Simulation summary

[B3LYP-D4/C-PCM] TS1 for In–As bond cleavage in InCl2(H2O)-AsH2 (InAs cluster model) by aqueous OH⁻, 3 further explicit waters, etchant at 1 mol/L, hydrolysis; at this point: 3 H transfers: distance between the central In and the leaving As = 2.619 Å, absolute value of the imaginary frequency = 1050 cm-1
[B3LYP-D4/C-PCM] first intermediate in the aqueous oxidation of the In-As bond of In(OH)2(H2O)-AsH2 (a cluster model of InAs) by H2O2 with H3O⁺, 3 further explicit waters, etchant at 1 mol/L, its parts already together, multistep oxidation; at this point: with the bond whole and no new group other than water on the metal after the oxidant has split: distance between the central In and the leaving As = 2.615 Å
[B3LYP-D4/C-PCM] intermediate in the aqueous cleavage of the In-As bond of InCl2(H2O)-AsH2 (a cluster model of InAs) by water, 3 further explicit waters, in pure water, hydrolysis; at this point: with the bond whole and no new group other than water on the metal: distance between the central In and the leaving As = 2.776 Å
[B3LYP-D4/C-PCM] first intermediate in H3PO4-induced In–As bond rupture in water for an InCl2(H2O)–AsH2 cluster representing InAs, 3 further explicit waters, etchant at 1 mol/L, a path on which the metal first binds the new group; at this point: with the bond whole and a new group other than water on the metal: distance between the central In and the leaving As = 2.587 Å
[B3LYP-D4/C-PCM] third transition state in the aqueous cleavage of the In-As bond of In(OH)2(H2O)-AsH2 (a cluster model of InAs) by water (helped by NH3), 3 further explicit waters, etchant at 1 mol/L, a path on which the metal first binds the new group; at this point: In-N breaks: distance between the central In and the leaving As = 2.792 Å, absolute value of the imaginary frequency = 121 cm-1
[B3LYP-D4/C-PCM] first transition state in the aqueous cleavage of the In-As bond of InCl2(H2O)-AsH2 (a cluster model of InAs) by acid hydrolysis with H3O⁺, 3 further explicit waters, etchant at 1 mol/L, hydrolysis; at this point: H transfer: distance between the central In and the leaving As = 2.585 Å, absolute value of the imaginary frequency = 877 cm-1
[B3LYP-D4/C-PCM] second transition state for In–As bond cleavage in In(OH)2(H2O)-AsH2 (InAs cluster model) by HBr in aqueous solution, 3 further explicit waters, etchant at 1 mol/L, its parts already together, a path on which the metal first binds the new group; at this point: 3 H transfers: distance between the central In and the leaving As = 2.599 Å, absolute value of the imaginary frequency = 937 cm-1
[B3LYP-D4/C-PCM] TS3 for In–As bond cleavage in In(OH)2(H2O)-AsH2 (InAs cluster model) by aqueous HF2⁻, 3 further explicit waters, etchant at 1 mol/L, a path on which the metal first binds the new group; at this point: In-F forms: distance between the central In and the leaving As = 2.706 Å, absolute value of the imaginary frequency = 76 cm-1, In···F distance for the bond being formed = 3.162 Å, angle between the forming bond and the leaving-group bond = 73 deg
[B3LYP-D4/C-PCM] second transition state for In–As bond cleavage in InCl2(H2O)-AsH2 (InAs cluster model) by HBr in aqueous solution, 3 further explicit waters, etchant at 1 mol/L, its parts already together, a path on which the metal first binds the new group; at this point: H transfer: distance between the central In and the leaving As = 2.595 Å, absolute value of the imaginary frequency = 715 cm-1
[B3LYP-D4/C-PCM] intermediate in the aqueous cleavage of the In-As bond of InCl2(H2O)-AsH2 (a cluster model of InAs) by acid hydrolysis with H3O⁺, 3 further explicit waters, etchant at 1 mol/L, hydrolysis; at this point: with the bond whole and no new group other than water on the metal: distance between the central In and the leaving As = 2.721 Å
[B3LYP-D4/C-PCM] second transition state in the aqueous oxidation of the In-As bond of In(OH)2(H2O)-AsH2 (a cluster model of InAs) by HO2⁻, 3 further explicit waters, etchant at 1 mol/L, multistep oxidation; at this point: In-As breaks: distance between the central In and the leaving As = 3.030 Å, absolute value of the imaginary frequency = 40 cm-1
[ωB97X-D3(BJ)] gaseous In(AsH3), name: (arsine)indium: r(In-As) = 2.911 Å